Simulation summary

interstitially incorporated Mo in amorphous La2Si2O7 (averaged over cells with only the lowest-energy site of each counted) was studied in r²SCAN+rVV10 on r²SCAN geometries (remark: not checked against measurements; a learned potential made the glass), where its trap level E_t − E_v (5+/4+) equals 1.95 eV, its trap level E_t − E_v (4+/3+) equals 2.80 eV, its trap level E_t − E_v (3+/2+) equals 3.29 eV and its trap level E_t − E_v (2+/0) equals 3.56 eV.